Simulation summary

formula  case  theory  mean N–Ge distance (defect N to 3 Ge neighbours) [angstrom]
rutile germania  N replacing O (N_{O}), defect charge -1, point group C2v  RPBE at r2SCAN's lattice  1.816